Computed values

With r2SCAN meta-GGA, we obtain for Lu3SnO (space group #221) an equilibrium crystal shape (ECS) elongation of 1, an ECS flatness of 1, a largest {hkl} Wulff area fraction of 66 %, a weighted surface energy of the Wulff shape of 0.745 J m-2, an energy of formation of a 5 nm nanocrystal of -1.311 eV per atom and a sphericity (Wulff construction) of 0.93.